When ZrNb5Sn2 (P-4m2) is calculated with DFT-PBE, the E_f is -0.17 eV/atom.

We ran DFT-r2SCAN on Ba4I3ClF4 (P4mm) and found that its E_f is -3.29 eV/atom.

When ZrMn6Ga2Ge4 (P6/mmm) is calculated with DFT-r2SCAN, the E_f is -0.25 eV/atom.

When Li2Ag2O3 (I-4m2) is calculated with DFT-r2SCAN, the E_f is -0.88 eV/atom.